The reaction Hf(NEtMe)4 → HfC12H32N4(H)* (in which the surface's O-H bond parts, with what it took from the surface in brackets; Hf(NEtMe)4 = tetrakis(ethylmethylamido)hafnium) at a full inhibitor layer of bis(dimethylamino)dimethylsilane (bound by SiMe2(NMe2)2 + H* → SiC4H12N* + C2H7N; 1.7 per nm²) on amorphous HfO2 with 6.7×10¹⁴ OH/cm² (1.19 nm² surface unit cell, gas-phase pressure of 10 Pa) was studied in transition-state theory on HSE06-D3(BJ)//r2SCAN+rVV10 (remark: not checked against measurements; a product has no bond to the surface, and might desorb; one patch of a glass that a learned potential made; with estimated vibrations), where its base-10 logarithm of the reverse rate coefficient in s⁻¹ at 250 °C equals 12.0.
The reaction HfCp(NMe2)3 → C11H22HfN3* + H* (by C-H scission; HfCp(NMe2)3 = (cyclopentadienyl)tris(dimethylamido)hafnium) at a full inhibitor layer of aniline (bound by aniline → C6H6N* + ½ H2; 2.7 per nm²) on clean W(110) (1.48 nm² surface unit cell, gas-phase pressure of 10 Pa) was studied in transition-state theory on r2SCAN+rVV10 (remark: not checked against measurements; a product has no bond to the surface, and might desorb; with estimated vibrations), where its base-10 logarithm of the reverse rate coefficient in s⁻¹ at 250 °C equals 8.4.
The reaction [C4H9S]* + GaCl3 → Cl* + [C4H9S]GaCl2 at a full inhibitor layer of butanethiol (bound by BuSH → C4H9S* + ½ H2; 5.6 per nm²) on bare TiN(100) (1.78 nm² cell, gas at 10 Pa) was studied in transition-state theory on rev-vdW-DF2//r2SCAN+rVV10 (remark: not checked against measurements; from a constrained structure, not a true saddle; in the adsorbed product the ligand only bridges to the surface; other bonds change too; the reference layer relaxed to a lower form; the top may be a constrained point on the way into the layer; with estimated vibrations), where its base-10 logarithm of the reverse rate coefficient in s⁻¹ at 250 °C equals -0.1.
The reaction C2F3O2* → C2F3O* + O* at a full inhibitor layer of CF3COOH (bound by CF3COOH → C2O2F3* + ½ H2; 6.3 per nm²) on bare Ru(0001) (1.57 nm² cell) was studied in transition-state theory on r2SCAN+rVV10 (remark: this method missed its lab check on layers' densities and losses; the products may lie far above their lowest places; with estimated vibrations), where its base-10 logarithm of the reverse rate coefficient in s⁻¹ at 250 °C equals 8.5.
Within transition-state theory on optB88-vdW//r2SCAN+rVV10, the reaction HfCp(NMe2)3 → Hf(C5H5)(NMe2)2* + NMe2* (HfCp(NMe2)3 = (cyclopentadienyl)tris(dimethylamido)hafnium) on clean Cu(100) (1.01 nm² surface unit cell, gas-phase pressure of 10 Pa) (remark: r2SCAN+rVV10 missed its lab check on sticking probabilities; crowded by its periodic images) is found to have a base-10 logarithm of the reverse rate coefficient in s⁻¹ at 250 °C of 2.8.
The reaction Hf(MeCp)2Me2 → C14H19Hf* + H* (by C-H scission; Hf(MeCp)2Me2 = dimethylbis(methylcyclopentadienyl)hafnium) on clean C54-TiSi2(001) (1.57 nm² surface unit cell, gas-phase pressure of 10 Pa) was studied in transition-state theory on rev-vdW-DF2//r2SCAN+rVV10 (remark: this method missed its lab check on sticking probabilities; other bonds change too; the slab has a lower form), where its base-10 logarithm of the reverse rate coefficient in s⁻¹ at 250 °C equals 12.7.
The reaction Mo(CO)6 → Mo(CO)6* (between the inhibitors) at a full inhibitor layer of iodoethane (bound by EtI → C2H5* + I*; 2.6 per nm²), less one molecule per cell, on clean Mo(110) (1.54 nm² surface unit cell, gas-phase pressure of 10 Pa) was studied in transition-state theory on rev-vdW-DF2//r2SCAN+rVV10 (remark: not checked against measurements; from a constrained structure, not a true saddle; the inhibitors move aside, over an unknown barrier; the top is only an upper limit; the top may be a constrained point on the way into the layer; with estimated vibrations), where its base-10 logarithm of the reverse rate coefficient in s⁻¹ at 250 °C equals -14.5 and its log10 of the reaction probability per impingement at T = 250 °C equals 0.0.
The reaction Mo(NtBu)2(NMe2)* + H2 → MoH(NtBu)2* + HNMe2 on β-Si3N4(0001) with 6.0 OH and 6.0 NH per nm², carrying the product of O-H* + Mo(NtBu)2(NMe2)2 → O-Mo(NtBu)2(NMe2)* + HNMe2 (1.50 nm² surface unit cell, gas-phase pressure of 10 Pa) was studied in transition-state theory on r2SCAN+rVV10 (remark: not checked against measurements; the precursor's own reaction is doubtful; the reference surface relaxed to a lower form; the slab has a lower form), where its base-10 logarithm of the reverse rate coefficient in s⁻¹ at 250 °C equals 0.9, its Arrhenius-form activation energy for release of the gaseous product from the surface at 250 °C equals 0.90 eV, its log10 of the prefactor of desorption of the gaseous product in s⁻¹ at 250 °C equals 17.6, its log10(k_des/s⁻¹) of the gaseous product at 250 °C equals 8.9 and its log10 of the reaction probability per impingement at T = 250 °C equals -16.1.